La2Rh3Ge [P6_3/mmc], neutral V(Ge) defect, 36-atom cell, from the pure elements by GGA-PBEsol => formation energy 2.78 eV
NiAuSnSb [P3m1], As substituting for Sn, 1 in 9 by r2SCAN+rVV10 => density of states within about 0.4 eV of the Fermi energy 0.409 states/eV per atom
WCo2Pt [P4/mmm] by MACE-MPA-0 (machine-learned potential) => cell volume per atom 13.1 A^3/atom
SrPtIn(001) surface [P2_13], 14.0 Å film by GGA-PBEsol => vacuum work function 3.66 eV
CdHgS2 [Pmc2_1], As(S) defect (site 2 of 2), 1 in 16 by GGA-PBEsol => ΔE_sub 1.90 eV
ZrInAl2 [I-4m2] by r²SCAN => cell volume per atom 19.0 A^3/atom
V2TiO5 [Cmcm], (001) surface, 14.6 Å film by HISS => theoretical band gap 3.10 eV
PtIn5(100) surface [I4/mcm], 3.5 Å film by r²SCAN => density of states within about 0.2 eV of the Fermi energy 0.538 states/eV per atom
LaScCu4(10-10) surface [P6/mmm], 7.3 Å film by r2SCAN+rVV10 => theoretical band gap 0.00 eV
Hf3Ta4TiSi4 [Amm2] by r²SCAN => mass density 11.71 g/cm^3, nearest-neighbor distance averaged over all atoms 2.616 angstrom, unit cell dimension a 5.119 angstrom, b 8.853 angstrom, c lattice constant 8.882 angstrom, mean interatomic distance between titanium and its 15 nearest neighbouring atoms 3.056 angstrom
MgPbSe2(100) surface [C2/m], 16.2 Å film by PET-OMat-S (machine-learned potential) => surface energy σ 0.47 J m⁻²
Hf5Fe2Au [I4/mcm], Zr(Hf) defect (14-fold site), 1 in 20 by r²SCAN => density of states within about 0.4 eV of the Fermi energy 0.794 states/eV per atom
La2GaN3 [C2/c], Zn(Ga) defect, 1 in 4 by vdW-DF2 (remark: doubtful: the moment doesn't fit the electron count, so bands are partly filled on this k-mesh) => net spin magnetisation per cell 0.889 μ_B, maximum local spin moment 0.230 μ_B
Be3Nb [R-3m], Hf(Nb) defect (16-fold site), 1 in 12 by HSE06 (remark: doubtful: the average over energy may be far from the value at the Fermi level itself, and can even change the other way) => density of states within about 0.4 eV of the Fermi energy 0.216 states/eV per atom
La2FeCoO6(11-20) surface [R-3], 5.4 Å film by r2SCAN+rVV10 => total magnetic moment per atom 0.70 Bohr magnetons per atom
In4GaP3As2(100) surface [Imm2], 4.1 Å film by HSEsol => VBM depth below vacuum 5.82 eV
BiAsSe3 [R3m], Ni substituting for As, 1 in 7 by HSE06 (remark: doubtful: the moment doesn't fit the electron count, so bands are partly filled on this k-mesh) => theoretical widest band gap in the vicinity of the Fermi level 1.045 eV, theoretical energy gap between occupied and unoccupied states 0.000 eV, net spin magnetisation per cell 2.5 μ_B, maximum local spin moment 1.506 μ_B
BaCrO4 [Cmcm], (001) surface, 4.0 Å film by GGA-PBEsol => theoretical band gap 2.82 eV [measured: bulk BaCrO4 (Pnma): band gap 2.63 eV]
SrMgPt2Sn [I-4m2], neutral V(Pt) defect, 25-atom cell by r2SCAN+SOC => density of states within about 0.4 eV of the Fermi energy 0.470 states/eV per atom
Ba3SnS4 [Pmm2], neutral V(S) defect (next to 5 Ba and 1 Sn), 32-atom cell, from the pure elements by PET-OMat-S (machine-learned potential) => formation energy 3.48 eV
FeRu4CoAl6 [Amm2] by GGA-PBEsol (remark: not the ground state) => total magnetic moment per atom 0.18 Bohr magnetons per atom
Pt2Cu5Zn [Pbam] by r2SCAN+SOC => density of states within about 0.4 eV of the Fermi energy 0.250 states/eV per atom
Sn2GeSSe5 [Cm] by PET-MAD-S 1.6+D3(BJ) (machine-learned potential) => enthalpy of formation -0.36 eV atom⁻¹
ScHfCo2(110) surface [P4/mmm], 4.4 Å film by HSE06 (remark: doubtful) => vacuum work function 4.03 eV